LDA gives a Ta dopant on a Cu site (TaCu) in chalcopyrite copper indium sulfide (No. 122) (1 in 8) (remark: doubtful: the moment doesn't fit the electron count, so bands are partly filled on this k-mesh) a net spin moment of the cell of 0.864 μB and a largest spin moment on one atom of 0.463 μB.
r²SCAN gives a Ta dopant on a Nb site (TaNb) in NbB3 (No. 15) (25% Ta) a density of states within about 0.4 eV of the Fermi level of 0.227 states/eV per atom.
GAM predicts that Co2Pt2Cu3 (R3m) has a formation energy of 0.05 eV/atom.
SOGGA predicts that a neutral Y antisite on the Ni site (YNi) (next to 12 Ni, 1 Si and 1 Y) in YNi11Si (No. 12) (26-atom cell) has a density of states within about 0.4 eV of the Fermi level of 1.243 states/eV per atom, a net spin moment of the cell of 0.005 μB and a largest spin moment on one atom of 0.001 μB.